Calculated properties

[B2GP-PLYP-D3(BJ)//ωB97X-D3(BJ)] the gas-phase dissociative electron attachment e⁻ + AsH2(NMe2) → AsH(NMe2) + H⁻ (remark: not checked against measurements): thermochemical threshold energy at 0 K = 2.25 eV